monoclinic HfO2, interstitial Ru atom (Ru_{i}), lowest-energy structure taken separately for each charge by r2SCAN (remark: the spin is unsure; not checked against measurements) -> relaxation volume (charge +2, Fermi level at the valence band top) 9.7 Å³, relaxation volume (charge +2, Fermi level at the conduction band bottom) 11.4 Å³
4H-CSi [P63mc, No. 186], complex formed by C on the Si site and a substitutional F impurity at the C site (C_{Si}–F_{C}), lowest-energy structure taken separately for each charge by DD-r²SCAN (remark: not checked against measurements) -> relaxation volume (charge +2, Fermi level at the valence band top) -3.8 Å³, relaxation volume (charge +2, Fermi level at the conduction band bottom) -2.8 Å³, slope of the formation energy with tensile biaxial strain in the (001) plane (charge +2, Fermi level at the valence band top) 0 meV/%, slope of the formation energy with tensile strain under uniaxial stress along [100] (charge +2, Fermi level at the valence band top, minimum over orientations) -55 meV/%, slope of the formation energy with tensile strain under uniaxial stress along [100] (charge +2, Fermi level at the valence band top, maximum over orientations) 110 meV/%